Simulation summary

[r²SCAN+rVV10] a free-standing (111) film of 6 cation layers cut from polar orthorhombic (Pca21) Hf0.5Zr0.5O2, polar axis c, Hf and Zr in alternate planes, with 1 × (OH⁻ added on the positive face and H⁺ added on the negative face), doped with 2 Y for Hf and 1 O vacancy per 45 Å² cell, dopants in the outermost cation layer at the polarization's negative face (remark: this method missed its lab check; includes a lasting rearrangement of the host; the doped film is only metastable with the dopants in the middle): segregation energy from the film's middle (negative if favorable) = -0.857 eV per Y
[PBEsol on r²SCAN+rVV10 geometries] freestanding ZrO₂ membrane with (100) faces and 6 cation layers, derived from the polar oIII polymorph (Pca2_1), spontaneous polarization along c, 1×2 cell, bare surfaces, co-doped with 1 Y (on Zr) and 1 H (interstitial) per 51 Å², dopants in the outermost cation plane (remark: the same calculation in r2SCAN+rVV10 missed its lab check; the doped film is only metastable; the doped film is only metastable with the dopants in the middle): segregation energy from the film's middle (negative if favorable) = -1.417 eV per Y
[one-shot HSE06 on r²SCAN+rVV10 orbitals and geometries] free-standing rutile (P42/mnm) TiO₂(110) slab with 6 cation layers, 2×1 cell, bare, 2 Y_Ti + 1 V_O per 38 Å² cell, dopants in the second cation layer (remark: the same calculation in r2SCAN+rVV10 missed its lab check): segregation energy from the film's middle (negative if favorable) = -0.277 eV per Y
[LDA on r²SCAN+rVV10 geometries] unsupported 6-cation-layer HfO₂ (1̄11) slab cleaved from the monoclinic P21/c phase, 2 substitutional Y (Hf site, second cation layer) and 1 V_O per 44 Å² supercell, clean slab (remark: the same calculation in r2SCAN+rVV10 missed its lab check; includes a move of the O vacancy to the surface): segregation energy from the film's middle (negative if favorable) = -0.572 eV per Y